Formula  Space group  Method  Shear modulus [GPa]  Young's modulus [GPa]
Hf2Mn  Fd-3m  r2SCAN  61  152
Hf2NbSi2  P4/mbm  r2SCAN  118  286
RuZn  P4/nmm  r2SCAN  87  224
Sn2TeS  Pm  r2SCAN+rVV10  18  44
SbSeS5  P1  r2SCAN+rVV10  5  12
CdAl4Sb4S  R3m  r2SCAN  29  75
La2SiP  Cmcm  r2SCAN+rVV10  41  103
Hg2PbSiP4  I-4  r2SCAN  33  85
Ag2Ta4O11  R-3c  r2SCAN  46  128
strontium nitride  Ia-3  r2SCAN  24  62
In4BiAs3  P-43m  r2SCAN+rVV10  24  62
SrErCd4  P6/mmm  r2SCAN  28  69
Ti2(PO4)2(SO4)  Pc  r2SCAN+rVV10  51  118
AgIn3P2Te2  P-4m2  r2SCAN+rVV10  20  54
Sc2Fe3Si  P63/mmc  r2SCAN  90  217
Mg2SnSiN4  I-42m  r2SCAN  88  223
Ca3AsP2  P-62m  r2SCAN+rVV10  35  86
double perovskite LiLa2NbO6  -  r2SCAN  57  144
TiTaC2  P4/mmm  r2SCAN  229  549
La5Pt2O12  C2/m  r2SCAN  53  140
Ti2WPd  Fm-3m  r2SCAN  83  217
Sr2Pd2Cd  Immm  r2SCAN  23  60
Sc4PtCd  F-43m  r2SCAN  34  90
Ba2Cu6P3  P-6m2  r2SCAN+rVV10  30  81
TiNbC2  R-3m  r2SCAN  210  507
BaLa2Te3  P-3m1  r2SCAN  23  59
cubic SFMO  -  r2SCAN  89  229
hexavanadium tridecaoxide  C2/m  r2SCAN  74  196
MoPd7  Fm-3m  r2SCAN  68  183
Li2CdSnSe4  Pmn21  r2SCAN+rVV10  13  35
LaY3S6  R-3  r2SCAN+rVV10  22  60
SnGe2O6  P42/mnm  r2SCAN+rVV10  126  322